compound; space group; method; C44 [GPa]; VRH Poisson's ratio; polycrystalline P-wave velocity [km/s]; isotropic aggregate V_S [km/s]; Debye temperature from elastic constants [K]
MoMnFeAl; F-43m; vdW-DF-C09; 140.8; 0.277; 7.415; 4.117; 591.5
hexagonal ordered ScP0.5Sb0.5; P63/mmc; PET-OMat-S (machine-learned potential); 67.31; 0.270; 5.392; 3.025; 358.1
rhombohedral ordered HfGa0.5Al1.5; R-3m; BEEF-vdW; 94.71; 0.197; 5.462; 3.357; 427.6
tetragonal CPb2Sc4; I4/mmm; PBEsol; 23.06; 0.263; 4.530; 2.570; 308.2